DFT results

According to r2SCAN meta-GGA, Rb6Zr3S2F16 (P1) (far pair) (remark: doubtful: it includes the strain energy of another functional's geometry) has an E_int of the pair (< 0 for attraction) of -2.833 eV.
According to PET-OMat-S (machine-learned potential), Ga19Pb2N9P12 (Cm) (middle dopant–dopant configuration) (remark: doubtful: the cells may differ in a second way, such as a distortion that only some of them made, so their differences needn't come from the stated change) has an E_int of the pair (< 0 for attraction) of 0.008 eV.
According to PET-OMAD-S (machine-learned potential), Ti7BiGa4N4 (P-3m1) (large pair separation) has an E_int of the pair (< 0 for attraction) of 0.353 eV.
At the PET-OMAD-S (machine-learned potential) level, Ta4BiS7 (R-3m) (large pair separation) (remark: doubtful: it includes the strain energy of another functional's geometry) shows an E_int of the pair (< 0 for attraction) of -0.053 eV.
At the DFT (PBEsol) level, Ge7SbSi16 (Pm) (middle dopant–dopant configuration) shows an E_int of the pair (< 0 for attraction) of 0.150 eV.
According to MACE-MPA-0 (machine-learned potential), Mn2NiPd9Ga2 (Cmmm) (middle dopant–dopant configuration) has an E_int of the pair (< 0 for attraction) of -0.067 eV.
According to PET-OMat-S (machine-learned potential), NbNi17 (Amm2) (dopants on nearby sites) has an E_int of the pair (< 0 for attraction) of 0.668 eV.
According to r2SCAN meta-GGA, Mg7ReC12 (C2/m) (dopants on nearby sites) has an E_int of the pair (< 0 for attraction) of -0.594 eV.
According to DFT (PBEsol), Zn10S2TeSe7 (P1) (dopants on nearby sites) (remark: doubtful: the cell, or its vacuum, may be too small for this result) has an E_int of the pair (< 0 for attraction) of -0.005 eV.
At the r2SCAN meta-GGA level, Y2Pd6PS7 (I222) (middle dopant–dopant configuration) (remark: doubtful) shows an E_int of the pair (< 0 for attraction) of 0.102 eV.
At the MACE-MPA-0+D3(BJ) (machine-learned potential) level, Cd8PS5Te2 (P-42m) (large pair separation) shows an E_int of the pair (< 0 for attraction) of 0.190 eV.
At the r²SCAN+SOC level, Zr8Zn7Cu (Fd-3m) (far pair) (remark: doubtful) shows an E_int of the pair (< 0 for attraction) of 0.085 eV.
According to HSE06 hybrid DFT, Hg7ZnAsTe7 (Cm) (middle dopant–dopant configuration) (remark: doubtful: it includes the strain energy of another functional's geometry) has an E_int of the pair (< 0 for attraction) of 0.088 eV.
According to r2SCAN meta-GGA, Bi6As2SbS11 (P1) (dopants on nearby sites) (remark: doubtful: it includes the strain energy of another functional's geometry) has an E_int of the pair (< 0 for attraction) of -2.275 eV.
At the r²SCAN+SOC level, IrPt5Pd4Si5 (C2) (large pair separation) (remark: doubtful: it includes the strain energy of another functional's geometry) shows an E_int of the pair (< 0 for attraction) of -0.087 eV.
According to r²SCAN+D3(BJ), VIn7Se8 (P-6m2) (dopants on nearby sites) (remark: doubtful) has an E_int of the pair (< 0 for attraction) of 1.302 eV.
At the GFN1-xTB (tight binding) level, Ga6Al9As2P10Sb3 (C2) (close pair) shows an E_int of the pair (< 0 for attraction) of 0.011 eV.
According to vdW-DF2, Na7PbLi8S8 (Cm) (middle dopant–dopant configuration) (remark: doubtful: it includes the strain energy of another functional's geometry) has an E_int of the pair (< 0 for attraction) of -0.992 eV.
At the r2SCAN meta-GGA level, Au6Ag15Zn10Ni2 (P1) (large pair separation) (remark: doubtful) shows an E_int of the pair (< 0 for attraction) of 0.059 eV.
At the DFT (PBEsol) level, Cs4Tl2Rh2BrCl11 (P4mm) (large pair separation) shows an E_int of the pair (< 0 for attraction) of 0.040 eV.
At the B1WC level, Ga9TeSe5S3 (P31m) (middle dopant–dopant configuration) (remark: doubtful: it includes the strain energy of another functional's geometry) shows an E_int of the pair (< 0 for attraction) of -0.038 eV.
At the vdW-DF-cx level, HfIn7Bi8 (Imm2) (middle dopant–dopant configuration) (remark: doubtful: it includes the strain energy of another functional's geometry) shows an E_int of the pair (< 0 for attraction) of -0.083 eV.
According to HSE06 hybrid DFT, Pt9Ge5As (Cmcm) (large pair separation) (remark: doubtful: it includes the strain energy of another functional's geometry) has an E_int of the pair (< 0 for attraction) of 0.011 eV.
At the r²SCAN+rVV10 level, Cd25Fe2S27 (R3m) (large pair separation) (remark: doubtful: it includes the strain energy of another functional's geometry) shows an E_int of the pair (< 0 for attraction) of -0.169 eV.